Simulation summary

H₃PO₄ attack on a SiF₃-OSiH₃ cluster representing SiO₂ with Si–O bond rupture in aqueous medium, 1 additional explicit water molecule(s), etchant 1 mol/L, associative pathway; PBE0-D3(BJ)/SMD//B3LYP-D4 (remark: this method missed its lab check); ΔG_IM4 relative to the sum of the isolated reactants (adduct, T = 25 °C) 50.2 kJ/mol; Gibbs energy change from the separated reactants to the fifth transition state (Si–O bond rupture) at 25 °C 62.7 kJ/mol; relative Gibbs energy of the post-reaction complex (25 °C, separated reactants as zero) 35.4 kJ/mol
β-Si₃N₄(0001) with 6.0 OH/nm² and 6.0 NH/nm², those unreacted N-H bonds that were held in place (7 per cell) around the step O-H* + HfCl4 → O-HfCl3* + HCl, lateral cell size 1.5 nm²; finite-field PBEsol (remark: not checked against measurements; each bond is taken as a local mode); total integrated IR intensity of their stretching bands before the step (out-of-plane polarization) 92 km/mol
As dangling bond, one As, one Ga and one In backbond, near the Al₂O₃/In₀.₅Ga₀.₅As(001) interface with As-terminated In₀.₅Ga₀.₅As, 1.4 Å into the In0.5Ga0.5As from interface 2, the lower As-terminated (001) face of In0.5Ga0.5As against Al2O3, total charge 0, reaction: As-H → H in one of that atom's back bonds; HSE06 + transition-state theory with a kT/h prefactor (remark: one path at one site in one model; the bonds that change differ from those named; the reactants have a lower arrangement; not checked against measurements); base-10 logarithm of the zero-point-corrected forward rate in s⁻¹ at 125 °C 5.4; base-10 logarithm of the zero-point-corrected forward rate in s⁻¹ at 400 °C 8.7
clean RuAl(110), ordered monolayer of the amine C4H11N (R-NH2 → RNH2*, R = butyl), 5.32 molecules per square nanometre, with 2 in the computational cell; BEEF-vdW on rev-vdW-DF2 geometries (remark: this kind of calculation missed its lab check; r2SCAN+rVV10's magnetism here may be an artefact; such changes were mostly too negative; its size may be too small, as electrons may leak into the layer); work-function modification Δϕ due to the coating -3.02 eV